Calculated properties

crystal	space group	system	method	electronic density of states near the Fermi level (within about 0.2 eV) [states/eV per atom]
Ti3Al7	C2/m	(110) surface, 3.7 Å film	DFT (r2SCAN)	0.659